Formula; System; Functional; Remark; Initial-state O 1s core-level binding energy shift relative to the O average in the defect-free film [eV]; O 1s binding energy shift in the initial-state approximation, relative to the same atom without the defect [eV]
amorphous In-Ga oxide (In:Ga = 3:1); "O atom (bonded to 4 In; 3.71 Å from the defect) at an O vacancy (charge +2; the missing O was bonded to 4 In; nearest metals In at 2.4 Å, In at 2.5 Å, In at 2.6 Å, In at 3.1 Å and In at 3.2 Å)"; r²SCAN; "not checked against measurements; a learned potential made the glass; includes a lasting rearrangement of the glass; without the cell's charged background, about 0.2 eV higher per unit of positive charge; with the core hole its sign may differ"; -0.07; -0.42